DFT results

Compound, Symmetry, Theory, Result
Cu6MgOF11, P1, r2SCAN+U, "Cu 3d PDOS per atom integrated over occupied states 9.3; copper 3d band centre (filled states only, valence band top at zero) -4.16 eV; O 2p PDOS per atom integrated over occupied states 5.2; oxygen 2p band centre (filled states only, valence band top at zero) -4.49 eV; F 2p PDOS per atom integrated over occupied states 5.7; fluorine 2p band centre (filled states only, valence band top at zero) -5.13 eV"
ordered Mg0.5Zn0.5TiO3, "C2/c, no. 15", DFT-HSE06, computed direct gap Eg^dir 5.16 eV; computed band gap with SOC 5.06 eV
cesium tetrafluoridobromate(III), "Immm, no. 71", r2SCAN+SOC, spin-splitting energy ΔE (VB) 0.00 meV; valence-band spin-splitting coefficient α 0.00 eV Å; spin splitting of the conduction band 0.00 meV; spin-splitting coefficient αCB 0.00 eV Å
ZrIrGe2, Immm, DFT-r2SCAN, avg. Bader charge (Zr) 1.65 e; avg. Bader charge (Ir) -1.47 e; avg. Bader charge (Ge) -0.09 e